First-principles data

* NbSi₂/GaP(001) metal-semiconductor junction: r2SCAN with HSE06 band edges (remark: this method failed a lab check: a barrier's change between two contacts on one III–V crystal; this method failed a lab check: a barrier's change between two nitrides or other such compounds on Si or Ge) n-type Schottky barrier 1.15 eV, p-type Schottky barrier 1.09 eV